First-principles data

the surface step HCOOH* → HCO* + OH* on Ru (101̄5) precovered by 1.8 (Cp) per nm² (1.69 nm² cell) was studied in rev-vdW-DF2, where its length of the breaking C-O bond in the transition state equals 2.24 angstrom, its abs(ν_imag) at the TS, rigid slab equals 67 cm-1, its q_Bader(ads) at the TS equals -0.85 e and its zero-point vibrational energy correction to the forward reaction barrier equals -0.08 eV.
the surface step CH₃OH* → CH₃* + OH* on Ir (111) precovered by 1.9 (Cp) per nm² (1.61 nm² cell) was studied in rev-vdW-DF2 (remark: the layer has a lower arrangement that the search missed), where its length of the breaking C-O bond in the transition state equals 2.11 angstrom, its abs(ν_imag) at the TS, rigid slab equals 532 cm-1, its q_Bader(ads) at the TS equals -0.27 e and its zero-point vibrational energy correction to the forward reaction barrier equals -0.10 eV.
the formation of HCO* and OH* from HCOOH* on molybdenum (321) precovered with CO at an areal density of 9.0 × 10¹⁴ cm⁻² (1.11 nm² cell) was studied in rev-vdW-DF2 (remark: the layer has a lower arrangement that the search missed; the barrier may be too high, as the path starts above the reactants' lowest state; the layer rearranges into a higher form than its reference, and a lower one may exist; the search may have missed a lower arrangement of the layer), where its length of the breaking C-O bond in the transition state equals 1.75 angstrom, its abs(ν_imag) at the TS, rigid slab equals 265 cm-1, its q_Bader(ads) at the TS equals -0.87 e and its zero-point vibrational energy correction to the forward reaction barrier equals -0.05 eV.
Within rev-vdW-DF2, CH₃O* → CH₃* + O* on Al/Cu-terminated θ-CuAl₂(101) is found to have a length of the breaking C-O bond in the transition state of 2.17 angstrom, an abs(ν_imag) at the TS, rigid slab of 360 cm-1, a q_Bader(ads) at the TS of -1.43 e and a zero-point vibrational energy correction to the forward reaction barrier of -0.14 eV.
the CH₃CO* → CH₃C* + O* step on a η2-CuAl(001) slab with Al/Cu termination, Miller indices referred to axes b < c < a was studied in rev-vdW-DF2, where its length of the breaking C-O bond in the transition state equals 2.29 angstrom, its abs(ν_imag) at the TS, rigid slab equals 218 cm-1, its q_Bader(ads) at the TS equals -2.25 e and its zero-point vibrational energy correction to the forward reaction barrier equals -0.06 eV.